- orthorhombic CuGaSTe [#24], constrained to the CuAlSTe lattice: r²SCAN (remark: doubtful) relative permittivity εr (electronic contribution, averaged over directions) 9.725, n∞ (orientational average) 3.119
- cubic AlPt2V [#225]: r²SCAN DOS within ~0.2 eV of EF 0.631 states/eV per atom, ⟨vF⟩ 4.786 10⁵ m/s, spin polarization near the Fermi level 27.72 %, maximum spin magnetic moment on a single atom 2.000 μB
- cubic CPbSc3 [#221], constrained to the Sc3BPb lattice: AM05 DOS within ~0.2 eV of EF 0.554 states/eV per atom
- tetragonal CsK2O4Sb [#82]: PBEsol+D3 electron effective mass 0.46 mₑ
- cubic Cd3Ga4Mg4Zn [#215]: PET-OMAD-S (machine-learned potential) (remark: without LO-TO splitting) highest Γ-point phonon frequency 236 cm⁻¹
- rhombohedral Ba2FN [#166], under 8 GPa: evGW0@r²SCAN calculated minimum direct energy gap 1.635 eV
- orthorhombic BeKN [#64]: PBEsol (remark: doubtful) direction-averaged hole mass mh (harmonic mean) 1.164 mₑ
- hexagonal P2V [#191]: PBEsol volume 12.6 A^3/atom